At the GGA-PBEsol level, Ru substituting for Fe (Ru_Fe) in rhombohedral Bi2FeAlO6 (space group R3, no. 146) (1 of 4 replaced) (remark: not the ground state) shows a net spin moment of the cell of 16 μB and a largest spin moment on one atom of 3.901 μB.